First-principles data

Formula, Space group, Case, Functional, Remark, Result
Au2AgSn, "P4/mmm, #123", "Pd(Ag), 1 out of 8", r2SCAN+SOC, -, density of states within about 0.4 eV of the Fermi level 0.300 states/eV per atom
Ag3Sn, Pm-3m, "Cd substituting for Ag, 1 in 24", HISS, -, density of states within about 0.4 eV of the Fermi level 0.255 states/eV per atom
Co4Pt3Mn2, "C2/m, #12", -, DFT-r2SCAN, doubtful: it relaxed to a cell whose proportions differ from the given one's by over 8%, density of states within about 0.4 eV of the Fermi level 0.646 states/eV per atom; spin polarisation near the Fermi level -46.88 %; largest spin moment on one atom 3.834 μB
ScZrGa4, "F-43m, #216", -, MS1, -, density of states within about 0.4 eV of the Fermi level 0.396 states/eV per atom
SrNiSn2Ge, "I4mm, #107", "neutral Vac(Sr), periodic cell with 25 atoms", BEEF-vdW, -, density of states within about 0.4 eV of the Fermi level 0.404 states/eV per atom
RhPd3Te6, R3, "Cl substituting for Te (site 2 of 2), 1 in 18", DFT-PBEsol, -, density of states within about 0.4 eV of the Fermi level 0.521 states/eV per atom
Cu3Al, Pmmn, -, SCAN+rVV10, -, density of states within about 0.4 eV of the Fermi level 0.287 states/eV per atom
Nb7Rh, "R-3m, #166", -, DFT-PBEsol, -, density of states within about 0.4 eV of the Fermi level 0.875 states/eV per atom
Y2V2O7, Fd-3m, "Li substituting for V, 1 in 8", DFT-r2SCAN, -, density of states within about 0.4 eV of the Fermi level 0.150 states/eV per atom; spin polarisation near the Fermi level 87.43 %; net spin moment of the cell 4 μB; largest spin moment on one atom 0.844 μB
HfTaS2Te2, "P3m1, #156", -, DFT-r2SCAN, -, density of states within about 0.4 eV of the Fermi level 0.431 states/eV per atom
Ti2BiSb, "P2_1, #4", -, WC, -, density of states within about 0.4 eV of the Fermi level 0.693 states/eV per atom
Fe5Co5PtNi, "Imm2, #44", "neutral Vac(Fe) (site 4 of 5), periodic cell with 24 atoms", DFT-r2SCAN, -, density of states within about 0.4 eV of the Fermi level 0.546 states/eV per atom; spin polarisation near the Fermi level -55.35 %; net spin moment of the cell 46.42 μB; largest spin moment on one atom 3.199 μB